DFT results

CuAlGe2S6 (C2/c, monoclinic); r²SCAN; hole effective mass at 15° from the normal to the bc plane 1.2 m_0; hole effective mass along b 1.5 m_0; hole eff. mass (15° from c) 11 m_0
Al2GeS (I-42d); r²SCAN; Al–Ge nearest-neighbor distance 2.42 angstrom; Al–S nearest-neighbor distance 2.43 angstrom